With DFT-r2SCAN, we obtain for LiCaNiF6 (space group C2/c, No. 15) (remark: the magnetic order is undecided) a maximum local magnetic moment of 0.84 μ_B.

Calculations on BeV4N5 (space group R3m, No. 160) with DFT-r2SCAN (remark: the magnetic order is undecided) yield a maximum local magnetic moment of 0.47 μ_B, a saturation magnetisation μ_0M_s of 0.11 T, an abs((N_↑ − N_↓)/(N_↑ + N_↓)) at E_F of 53 % and an energy of the lowest non-ferromagnetic order relative to the ferromagnetic state of 0.0 meV per magnetic atom.

With DFT-r2SCAN, we obtain for Mn3Fe3Al2C (space group R3m, No. 160) a maximum local magnetic moment of 2.62 μ_B, a saturation magnetisation μ_0M_s of 1.65 T, an abs((N_↑ − N_↓)/(N_↑ + N_↓)) at E_F of 50 % and an energy of the lowest non-ferromagnetic order relative to the ferromagnetic state of 60 meV per magnetic atom.

Calculations on LaGdFeSi2 (space group C2/m, No. 12) with DFT-PBE yield a maximum local magnetic moment of 6.97 μ_B, a saturation magnetisation μ_0M_s of 0.00 T, an abs((N_↑ − N_↓)/(N_↑ + N_↓)) at E_F of 0.0 % and an energy of the lowest non-ferromagnetic order relative to the ferromagnetic state of -4.8 meV per magnetic atom.